Computed values

Crystal & Symmetry & Theory & Remark & Bulk modulus [GPa] \\
\hline
RhAlTi$_{2}$ & #123 & MACE-MPA-0 (machine-learned potential) & doubtful: it relaxed to a cell whose proportions differ from the given one's by over 8% & 148 \\